Q: What does r²SCAN+rVV10 shifted to the HSE06 gap give for C₁₂H₃₀N₄O₄ [P1̄]?
A: The E_onset (direct absorption, α = 1/μm) is 7.15 eV, the calculated offset of the absorption onset above the band gap is 0.07 eV, the E_onset (direct absorption, α = 10/μm) is 7.18 eV, the direct absorption coefficient at 589 nm is 0.00 per μm and the ideal solar cell efficiency for a 0.5 μm thick absorber with direct absorption only is 0.0 %.